First-principles data

Within r²SCAN+rVV10, trigonal Bi$_4$VTe$_7$ (No. 164) is found to have a conduction-band effective mass parallel to the ab plane of 0.22 m0 and a m$_e$* along c of 1.4 m0.

Within DFT (r2SCAN), orthorhombic CsRbMgSn (No. 38) is found to have a m$_e$* along a of 0.21 m0, an electron effective mass along b of 0.32 m0 and a m$_e$* along c of 0.40 m0.

tetragonal Ba$_3$HfS$_5$ (No. 140) was studied in r²SCAN+rVV10, where its conduction-band effective mass parallel to the ab plane equals 1.9 m0 and its m$_e$* along c equals 0.91 m0.

orthorhombic Li$_2$PuO$_4$ (No. 62) was studied in DFT (r2SCAN), where its m$_e$* along c equals 3.0 m0, its electron effective mass along b equals 5.5 m0 and its m$_e$* along a equals 12 m0.

trigonal CsRbTiBr$_6$ (No. 149) was studied in r²SCAN+rVV10, where its conduction-band effective mass parallel to the ab plane equals 36 m0 and its m$_e$* along c equals 4.3 m0.

rhombohedral FeScF$_6$ (No. 148) was studied in r²SCAN+U, where its conduction-band effective mass parallel to the ab plane equals 26 m0.

monoclinic CaLaCrMoO$_6$ (No. 7) was studied in r²SCAN+U, where its conduction-band effective mass at 11° from the normal to the (001) plane equals 12 m0, its electron effective mass along b equals 17 m0 and its effective mass of electrons at an angle of 11° to the crystallographic a axis equals 19 m0.

Within DFT (r2SCAN), monoclinic CrCm$_2$O$_6$ (No. 15) is found to have an electron effective mass along b of 2.7 m0 and a m$_e$* along c of 6.2 m0.

Within r²SCAN+U+rVV10, triclinic TlPbTiBr$_6$ (No. 1) is found to have an electron effective mass m$_e$* (12° off the b-axis) of 4.8 m0, an electron effective mass at 24° from [11$\bar{1}$] of 9.2 m0 and an electron effective mass at 24° from [101] of 11 m0.

orthorhombic LiScHfO$_4$ (No. 74) was studied in DFT (r2SCAN), where its electron effective mass along b equals 0.83 m0, its m$_e$* along a equals 0.86 m0 and its m$_e$* along c equals 0.88 m0.

CaPdP2O7 (Imma) was studied in DFT (r2SCAN), where its m$_e$* along a equals 3.1 m0 and its m$_e$* along c equals 3.2 m0.

rhombohedral BiCuF$_6$ (No. 148) was studied in DFT (r2SCAN), where its conduction-band effective mass parallel to the ab plane equals 7.2 m0 and its m$_e$* along c equals 17 m0.

monoclinic PtGeS$_4$ (No. 10) was studied in r²SCAN+rVV10, where its effective electron mass at 2° to the a* axis equals 0.48 m0, its electron effective mass along b equals 0.71 m0 and its m$_e$* (2° from [001]) equals 0.86 m0.

Sr2LaSbO6 (R-3) was studied in DFT (r2SCAN), where its conduction-band effective mass parallel to the ab plane equals 0.47 m0 and its m$_e$* along c equals 0.46 m0.

triclinic Sr$_4$PbPt$_4$O$_{11}$ (No. 2) was studied in DFT (r2SCAN), where its effective electron mass m*$_e$ (∥ [01$\bar{1}$]) equals 0.52 m0, its effective electron mass at 4° to the a* axis equals 0.87 m0 and its electron effective mass at 4° from [011] equals 1.1 m0.

Within r²SCAN+rVV10, monoclinic In$_2$Se$_5$ (No. 9) is found to have an electron effective mass along b of 0.22 m0, an electron effective mass at 12° from [10$\bar{1}$] of 0.41 m0 and an effective electron mass at 30° to the a* axis of 0.61 m0.

Within r²SCAN+U+rVV10, monoclinic KPbMnCl$_5$ (No. 15) is found to have a conduction-band effective mass at 16° from the normal to the (001) plane of 2.2 m0, an effective mass of electrons at an angle of 16° to the crystallographic a axis of 4.0 m0 and an electron effective mass along b of 5.5 m0.

triclinic C$_{16}$H$_{20}$Br$_4$CdN$_6$O$_8$ (No. 2) was studied in r²SCAN+rVV10, where its electron effective mass m$_e$* (2° off the b-axis) equals 0.74 m0 and its effective electron mass at 6° to the a* axis equals 10 m0.

monoclinic Tl$_3$PrTm$_2$Se$_6$ (No. 12) was studied in r²SCAN+rVV10, where its effective mass of electrons at an angle of 2° to the crystallographic a axis equals 0.50 m0, its electron effective mass along b equals 0.72 m0 and its conduction-band effective mass at 2° from the normal to the (001) plane equals 2.5 m0.

Within r²SCAN+U+rVV10, trigonal NiMn$_2$O$_8$ (No. 147) is found to have a conduction-band effective mass parallel to the ab plane of 2.1 m0 and a m$_e$* along c of 1.9 m0.

Within r²SCAN+rVV10, orthorhombic SrSmCuTe$_3$ (No. 63) is found to have a m$_e$* along a of 0.29 m0, a m$_e$* along c of 0.93 m0 and an electron effective mass along b of 0.99 m0.

Within r²SCAN+rVV10, tetragonal BaAgTeBr (No. 129) is found to have a conduction-band effective mass parallel to the ab plane of 0.25 m0 and a m$_e$* along c of 0.80 m0.

La2YScO6 (P21/c) was studied in DFT (r2SCAN), where its electron effective mass along b equals 1.5 m0, its conduction-band effective mass at 4° from the normal to the (001) plane equals 1.6 m0 and its effective mass of electrons at an angle of 4° to the crystallographic a axis equals 4.1 m0.

monoclinic AgTaBr$_6$ (No. 12) was studied in r²SCAN+rVV10, where its electron effective mass at 4° from [101] equals 0.62 m0, its electron effective mass at 6° from [10$\bar{1}$] equals 1.4 m0 and its electron effective mass along b equals 3.7 m0.

Within r²SCAN+U, orthorhombic Bi$_2$Fe$_2$Ga$_2$O$_9$ (No. 55) is found to have a m$_e$* along c of 1.6 m0.

Within DFT (r2SCAN), PoO(SeO3) (Ima2) is found to have a m$_e$* along a of 0.24 m0, a m$_e$* along c of 0.71 m0 and an electron effective mass along b of 1.2 m0.

Within r²SCAN+rVV10, triclinic C$_{11}$H$_{18}$N$_6$ (No. 2) is found to have an effective mass of electrons at an angle of 20° to the crystallographic a axis of 3.4 m0, an electron effective mass at 15° from [1$\bar{1}$0] of 3.5 m0 and a conduction-band effective mass at 16° from the normal to the (001) plane of 7.1 m0.

rhombohedral Ba$_4$RuRe$_2$O$_{12}$ (No. 166) was studied in DFT (r2SCAN), where its conduction-band effective mass parallel to the ab plane equals 1.8 m0 and its m$_e$* along c equals 2.4 m0.

Within r²SCAN+U, triclinic Na$_3$LiMo$_2$O$_6$ (No. 2) is found to have an electron effective mass at 13° from [110] of 2.4 m0, an electron effective mass at 18° from [1$\bar{1}$1] of 3.7 m0 and an electron effective mass at 19° from [1$\bar{1}$$\bar{1}$] of 11 m0.

CaMg14VO16 (Pmmm) was studied in r²SCAN+U, where its electron effective mass along b equals 0.37 m0, its m$_e$* along a equals 0.37 m0 and its m$_e$* along c equals 0.38 m0.

trigonal Mn$_2$SnCl$_6$ (No. 162) was studied in r²SCAN+U+rVV10, where its conduction-band effective mass parallel to the ab plane equals 1.7 m0 and its m$_e$* along c equals 1.1 m0.

tetragonal BaSr$_3$Sb$_2$O (No. 107) was studied in r²SCAN+rVV10, where its conduction-band effective mass parallel to the ab plane equals 0.18 m0 and its m$_e$* along c equals 0.99 m0.